Calculated properties

* hydroxylated monoclinic HfO2(-111), with 2.3 terminal OH and 2.3 bridging OH per nm², surface Hf atom (bonded to 6 O, and to Cl of the adsorbate; 2.0 Å below the adsorbate-free surface's top heavy atom) beside reacted SiMe3Cl (split into C3H9Si (on O) and Cl (on Hf)), coverage 0.76 per nm²: HSE06 ΔSCF on r²SCAN+rVV10 geometries (remark: its lab check passed, but had no case like this; its calibration, in a metal, may not carry over; other products may be lower; less sure for a transition metal in a compound) Hf 4f7/2 XPS binding energy referred to the vacuum level of the surface before adsorption and calibrated to a single measured peak 21.41 eV